Computed values

LDA+U run on CdVF6 (Fm-3m), spin-polarized, FM finished: net spin moment = 0.12 μ_B/atom
PBEsol run on Mn2Co3Au3 (Pmmm) finished: longitudinal sound speed in the polycrystalline material = 4.525 km s⁻¹, transverse sound velocity vt of the polycrystalline aggregate = 2.366 km s⁻¹, Debye temperature from elastic wave velocities = 331.1 K
r²SCAN run on CoPtCu2Al4 (P4mm) (remark: doubtful: it relaxed to a cell whose proportions differ from the given one's by over 8%) finished: DOS near EF (about ±0.2 eV) = 0.245 states/eV per atom, DOS spin polarization near EF = 14.45 %, Hill shear modulus = 60.45 GPa, Young's modulus (Voigt–Reuss–Hill average) = 160.9 GPa, elastic constant C11 = 184.9 GPa, elastic constant C12 = 149.4 GPa
PBEsol run on HgSnBi (I4mm) (remark: without LO-TO splitting) finished: highest Γ-point phonon frequency = 88 cm^-1
MACE-MPA-0 (machine-learned potential) run on Sn2Ge5Se7 (R-3m), +3% biaxial strain in (0001), no Poisson relaxation finished: strain energy Es = 15.74 meV/atom, half-trace of the in-plane stress tensor (compression negative) = 3.297 GPa
RPA@r2SCAN run on TaMoSi2C4 (P3m1), P3m1 order with 40% unlike pairs finished: E_rel (reference: P3m1 ordering, 20% unlike pairs) = 112.1 meV/atom
SCAN run on TiNbW2Al12 (Pmmm) (remark: doubtful: it includes the strain energy of another functional's geometry) finished: formation enthalpy = -0.31 eV atom⁻¹
MACE-MPA-0 (machine-learned potential) run on ZrPd5Zn (P4/mmm) finished: elastic constant C44 = 61.70 GPa, νH = 0.339, longitudinal sound speed in the polycrystalline material = 4.553 km s⁻¹, transverse sound velocity vt of the polycrystalline aggregate = 2.248 km s⁻¹, Debye temperature from elastic wave velocities = 293.9 K
r²SCAN run on In3N2As (I-4m2) finished: formation enthalpy = -0.02 eV atom⁻¹
SOGGA run on Zr3TaMn8 (R3m), spin-polarized, FM (remark: doubtful: it includes the strain energy of another functional's geometry) finished: formation enthalpy = -0.23 eV atom⁻¹
r²SCAN run on CrCoNi6 (I4/mmm) finished: DOS near EF (about ±0.4 eV) = 1.159 states/eV per atom, DOS spin polarization near EF = -54.53 %, max. atomic spin moment ms = 3.027 μB
DSH+SOC run on MgHg2Zn3Te6 (Pmm2), at a pressure of 1 GPa finished: computed minimum direct band gap = 1.471 eV
AM05 run on SrRh2Si2 (I4/mmm) finished: DOS near EF (about ±0.4 eV) = 0.355 states/eV per atom
HSE06+BSE run on TlGaCl6 (C2) finished: lowest direct exciton binding energy = 1.220 eV, lowest optically allowed excitonic transition energy = 3.072 eV
AM05 run on HfV3 (P4/nmm) finished: DOS near EF (about ±0.2 eV) = 1.506 states/eV per atom
PBEsol run on BaTaP2 (R-3m) finished: formation enthalpy = -0.83 eV atom⁻¹
MACE-MPA-0 (machine-learned potential) run on Bi2CuAgO4 (P-6m2) finished: elastic constant C44 = 9.34 GPa, νH = 0.393
r2SCAN0 run on AlGeTaO6 (P42nm) finished: computed minimum direct band gap = 4.903 eV
r²SCAN run on Ga6AsP5 (C222), -1.6% axial strain in the [010] direction finished: a-axis lattice constant = 5.512 angstrom, b-axis length = 16.18 angstrom, c lattice constant = 5.512 angstrom, density = 4.378 g/cm^3, average nearest-neighbour interatomic distance = 2.362 angstrom, minimum first-shell coordination distance d_min of Ga = 2.355 angstrom
PBEsol run on Au4AgAl (C2/m) finished: formation enthalpy = -0.18 eV atom⁻¹
mBEEF run on Co4CuAg (P4/mmm) finished: formation enthalpy = 0.13 eV atom⁻¹
PBEsol run on Tl2LiTiCl6 (P-3m1), cell parameters taken from K2LiTiCl6 finished: net spin moment = 0.10 μ_B/atom
PBEsol run on TiCu3Al8 (C222) finished: DOS near EF (about ±0.4 eV) = 0.415 states/eV per atom
PBEsol run on CsPdO6I (P312) (remark: doubtful) finished: hole effective mass (harmonic mean over directions) = 4.874 mₑ